the gas-phase insertion Ti(CH3)2Cp2 + SiF2 → Ti(SiF2CH3)(CH3)Cp2
functional: PBE0-D3(BJ)//ωB97X-D3(BJ)
remark: the same calculation in ωB97M-V missed its lab check on activation energies
activation enthalpy ΔH‡ at 298 K for the singlet pathway from isolated reactants: -9.8 kJ/mol